Computed values

| formula | space group | system | expt. | theory | remark | theoretical electronic band gap [eV] |
|---|---|---|---|---|---|---|
| ordered Sr₂AsCl₀.₅Br₀.₅ | No. 10 | - | - | HSE12s | - | 2.00 |
| Mg2Cd2HgTe5 | R3m | - | - | r²SCAN | - | 0.91 |
| ordered Hf₀.₅Ti₀.₅Se₁.₂₅S₀.₇₅ | No. 1 | - | - | TPSS | doubtful: the gap is so narrow that the bands may be crossed or inverted | 0.06 |
| FePt₂Ni | No. 123 | -0.5% (001) biaxial strain | - | DFT-LDA | - | 0.00 |
| zinc-blende InP | F-43m | +1.6% uniaxial strain along [110] | unstrained InP (cubic (-43m), F-43m): band gap 1.35 eV | HSE | - | 1.27 |
| SrCd2H6 | P-31m | - | - | r2SCAN50 | - | 5.13 |
| HfZrTiS₆ | No. 156 | uniaxial strain ∥ [112̄0]: +1.5% | - | DFT-LDA | doubtful: the cells may differ in a second way, such as a distortion that only some of them made, so their differences needn't come from the stated change | 0.30 |
| YCu₃Ge | No. 99 | - | - | GGA-PBEsol | - | 0.00 |
| CaAlSi | No. 63 | - | CaAlSi (phase not stated): band gap 0 eV (a metal, no gap) | HLE17 | - | 0.00 |
| Cd5ZnSSe5 | R3 | -0.5% biaxial strain in the (0001) plane | - | HSE | - | 1.75 |
| BiSAt | No. 11 | uniaxial strain ∥ [100]: +1.5% | - | PBE0 | - | 2.56 |
| Zr2AgAl | Cmmm | - | - | HSE03 | - | 0.00 |